Simulation summary

Compound  System  Functional  Remark  ¹¹⁵In NMR quadrupolar coupling parameter C_Q [MHz]
a-InGaZnO4 (cooling rate 270 K/ps)  In atom (bonded to 5 O; 3.65 Å from the defect) at an O vacancy (charge 0; the missing O was bonded to 1 In, 1 Ga and 1 Zn; nearest metals Ga at 1.6 Å, In at 2.4 Å, Zn at 2.5 Å, Zn at 2.8 Å and In at 3.0 Å)  LAK on r²SCAN geometries  such values missed their lab check, which had only other elements; a learned potential made the glass; it may ionize in a larger cell; the sign means little, as η is near 1  -175